How well do first-principles methods describe 15R-SiC?

Electron mass. Experiment gives 1 m_e (15R). Calculations give 0.554 m_e with GFN1-xTB (tight binding), 0.35 m_e with GGA-PBE, 0.348 m_e with r²SCAN+D4, 0.348 m_e with r2SCAN meta-GGA, 0.342 m_e with DFT-LDA, 0.349 m_e with OFR2, 0.356 m_e with PBE+D3, 0.364 m_e with optB88-vdW, 0.348 m_e with WC, 0.392 m_e with AK13, 0.385 m_e with mBJ, 0.345 m_e with GGA-PBEsol, 0.346 m_e with AM05 and 0.37 m_e with BLYP.

Electronic dielectric constant. Measurements give 6.52 (15R, in the basal plane, 300 K) and 6.742 (15R, along c, 300 K). Calculations give 6.24 with r²SCAN shifted to the HSE06 gap, 6.44 with HSE06 hybrid DFT, 6.612 with r2SCAN meta-GGA, 7.114 with GGA-PBE, 7.185 with GGA-PBEsol and 6.612 with r²SCAN+D3(BJ)-ATM.

Lattice constant a. Measurements give 3.079 Å (15R), 3.08 Å (15R), 3.073 Å (15R) and 3.07 Å (15R, 298 K). Calculations give 3.08 Å with GGA-PBEsol, 3.067 Å with DFT-LDA, 3.073 Å with HSE06 hybrid DFT, 3.078 Å with r2SCAN meta-GGA and 3.094 Å with GGA-PBE.

Density. In the lab it is 3.21 g/cm³ (15R). Calculations give 3.238 g/cm³ with HSE06 hybrid DFT, 3.171 g/cm³ with GGA-PBE, 3.22 g/cm³ with r2SCAN meta-GGA, 3.259 g/cm³ with DFT-LDA and 3.216 g/cm³ with GGA-PBEsol.

Highest zone-center phonon (calculated without LO-TO splitting). Measurements give 965 cm⁻¹ (15R, Raman). Calculations give 973.8 cm⁻¹ with Tersoff (force field), 923.2 cm⁻¹ with GGA-PBEsol, 862.8 cm⁻¹ with MACE-MPA-0 (machine-learned potential), 945.3 cm⁻¹ with r2SCAN meta-GGA, 898 cm⁻¹ with SevenNet-l3i5 (machine-learned potential), 802.3 cm⁻¹ with non-SCC DFTB (tight binding), 955.7 cm⁻¹ with revPBE0, 911.1 cm⁻¹ with GGA-PBE and 959.5 cm⁻¹ with HSE06 hybrid DFT.

Young's modulus. In the lab it is 442 GPa (15R, single crystal, 298 K, nanoindentation, Lely platelet). Calculations give 469 GPa with r2SCAN meta-GGA.

Static dielectric constant. In the lab it is 9.7 (15R, in the basal plane). Calculations give 10.61 with GGA-PBEsol, 10.55 with GGA-PBE and 9.938 with r2SCAN meta-GGA.

Band gap. Measurements give 3.0 eV (15R, indirect). Calculations give 1.84 eV with GGA-PBEsol, 1.86 eV with WC, 2.26 eV with BLYP, 2.33 eV with r2SCAN meta-GGA, 2.91 eV with mBJ, 3.61 eV with PBE0, 1.96 eV with GGA-PBE, 1.91 eV with DFT-LDA, 2.88 eV with HSE06 hybrid DFT, 2.93 eV with DD-PBE0, 1.97 eV with vdW-DF3-opt2, 3.20 eV with GW (G0W0@r²SCAN), 0.00 eV with SCAN and 2.30 eV with r²SCAN+rVV10.

Bulk modulus. Measurements give 224 GPa (15R, XRD). Calculations give 228 GPa with r2SCAN meta-GGA.

Lattice constant c. Experiment gives 37.82 Å (15R), 38.03 Å (carborundum I (B7)) and 37.7 Å (15R1 (cchch stacking), hexagonal axes). Calculations give 37.77 Å with r2SCAN meta-GGA, 37.63 Å with DFT-LDA, 37.79 Å with GGA-PBEsol, 37.7 Å with HSE06 hybrid DFT and 37.96 Å with GGA-PBE.